First-principles data

compound; space group; case; functional; remark; result
iron niobium sulfide FeNb2S6; Cm; -; HSE06+D3; -; "calculated density 4.433 g cm⁻³; mean NN distance 2.324 angstrom; unit-cell parameter a 5.525 angstrom; b-axis length 9.569 angstrom; unit-cell parameter c 6.416 angstrom; conventional-cell β 106.5 °"
(010) In3BAs2Sb2 surface; Cm; 4.2 Å thick film; r²SCAN; -; EA 3.78 eV
Sr2HgP2; Cmc21; As substituting for P (8-fold site), 1 in 12; GGA-PBEsol; -; substitution energy -0.09 eV
magnesium cadmium zinc oxide MgCdZn4O6; Pm; neutral O vacancy (VO) (site 5 of 6), periodic cell with 24 atoms; DFT-LDA; -; "computed largest energy gap near the Fermi level 0.950 eV; computed HOMO-LUMO energy gap ΔEHL 0.950 eV"
intermetallic Ti4Nb4Rh; I4/mmm; neutral Ti vacancy (VTi), periodic cell with 27 atoms; r²SCAN; -; "average outward displacement of the defect's nearest neighbors -0.031 angstrom; maximum displacement of a host atom from its unrelaxed position 0.248 angstrom"
ordered In0.25Ga0.75P; P-4m2; neutral P antisite on the In site (PIn), relative to the pure elements, supercell of 32 atoms; r2SCAN+D4; -; formation energy E_f 2.73 eV
Si5Ge4Sn; Cm; -; GGA-PBEsol; -; computed HOMO-LUMO energy gap ΔEHL 0.184 eV
bismuth sulfide Bi3S4; R-3m; free-standing 2D crystal, 2L; rVV10; -; electronic DOS in a window of about ±0.2 eV centered on the Fermi energy 0.337 states/eV per atom
zirconium iridium germanide ZrIr3Ge4; Pm; -; r²SCAN; -; electronic DOS in a window of about ±0.4 eV centered on the Fermi energy 0.442 states/eV per atom
CsVI3; P63/mmc; (10-10) surface, 20.7 Å film; r2SCAN+D3(BJ)-ATM; not the ground state; computed band-gap energy 1.60 eV
Ta6VFe; I4/mmm; -; GGA-PBEsol; -; K0 215 GPa
strontium cobalt silicide SrCoSi; P4/nmm; neutral Si vacancy (VSi), periodic cell with 24 atoms; r²SCAN; -; "average outward displacement of the defect's nearest neighbors -0.032 angstrom; maximum displacement of a host atom from its unrelaxed position 0.096 angstrom"
Sr2Pd2Ag; P4/mbm; (100) surface, 14.8 Å film; HSE; -; computed band-gap energy 0.00 eV
intermetallic HfPt6Cu; P4/mmm; neutral Pt antisite on the Cu site (PtCu), relative to the pure elements, supercell of 32 atoms; BEEF-vdW; doubtful: it includes the strain energy of another functional's geometry; formation energy E_f 0.73 eV
intermetallic Ta3V8Au; P3m1; -; SevenNet-0 (machine-learned potential); -; "elastic constant C44 40.11 GPa; Poisson's ratio (Hill) 0.397"
bismuth aluminum telluride BiAlTe3; P2_1/m; (010) facet, 8.3 Å thick film; r²SCAN; -; computed smallest valence-to-conduction band gap at the same k-point 1.190 eV
intermetallic Fe4Pd4Ni; I4/mmm; -; r²SCAN; -; "unit-cell parameter a 8.190 angstrom; unit-cell parameter c 3.585 angstrom; calculated density 9.774 g cm⁻³; mean NN distance 2.613 angstrom; smallest interatomic separation 2.610 angstrom"
ordered YAs0.5Sb0.5; R-3m; -; r²SCAN; -; "unit-cell parameter a 4.240 angstrom; unit-cell parameter c 20.97 angstrom"
intermetallic Hf3RuCu2; P4/mmm; neutral Ru antisite on the Cu site (RuCu), relative to the pure elements, supercell of 24 atoms; PET-OMAD-S (machine-learned potential); -; formation energy E_f -1.20 eV
vanadium sulfide V5S4; I4/m; Ag on the vanadium site (Ag_V) (12-fold site), substitution level 1/15; r²SCAN; -; substitution energy 3.40 eV
InGa4P2N2Sb; Imm2; -; r²SCAN; -; computed band-gap energy 0.00 eV
Y3O4Cl; Cmcm; neutral Cl vacancy, 32-atom cell; optB86b-vdW; -; "computed largest energy gap near the Fermi level 2.439 eV; computed HOMO-LUMO energy gap ΔEHL 0.294 eV"
TlHgCl3; Pnma; (100) surface, 9.1 Å film; HSE; -; EA 3.50 eV
Ta2Si; I4/mcm; Hf substituting for Ta, 1 in 16; rev-vdW-DF2; -; electronic DOS in a window of about ±0.4 eV centered on the Fermi energy 0.591 states/eV per atom
(110) intermetallic Sc2RuSn surface; P4/mmm; 4.5 Å thick film; HSE03; -; computed band-gap energy 0.00 eV
cesium vanadium fluoride Cs2VF4; I4/mmm; (100) facet, 10.6 Å thick film; r²SCAN; not the ground state; net magnetic moment μ 0.43 μB/atom
LaY3Ni14; R3m; -; r²SCAN; -; "electronic DOS in a window of about ±0.4 eV centered on the Fermi energy 0.835 states/eV per atom; spin polarization P close to the Fermi level -35.04 %; maximum local spin moment 0.480 μB; mixing energy relative to Y2Ni7 and La2Ni7 in the R-3m structure 8.474 meV/atom"
In3Ga2P3Sb2; Cm; (010) surface, 6.3 Å film; HSE; -; computed band-gap energy 0.91 eV
WO3; P4/nmm; Hf substituting for W, 25% Hf; r²SCAN; doubtful; "total magnetization of the cell 2 μB; maximum local spin moment 0.714 μB"
Al2NP; Cm; (010) surface, 8.7 Å film; HISS; -; computed smallest valence-to-conduction band gap at the same k-point 2.379 eV
uranium chromium carbide UCrC2; Pnma; Si on the C site (SiC) (6-fold site), substitution level 1/16; r²SCAN; -; "unit-cell parameter a 5.471 angstrom; b-axis length 3.156 angstrom; unit-cell parameter c 10.86 angstrom; average distance from the dopant site to its 6 nearest neighbors 2.443 angstrom; atomic volume change ΔΩ/Ω0 2.709 %"
ZrSe2I2; C2/m; sheet, 1 layer; HSE03+SOC; -; computed smallest valence-to-conduction band gap at the same k-point 1.809 eV